DFT results

r2SCAN gives Sr2Pd3CuBi4 (space group P-4m2) a density of 9.114 g/cm³, a mean distance to the nearest neighbour of 2.906 Å, a lattice constant a of 4.782 Å, a lattice constant c of 11.11 Å and a mean distance from the Cu site to its 4 nearest neighbours of 2.763 Å.
HSEsol+SOC predicts that C4H10NO5Re (space group Pca21) (at 2 GPa) has a theoretical smallest direct gap of 5.166 eV.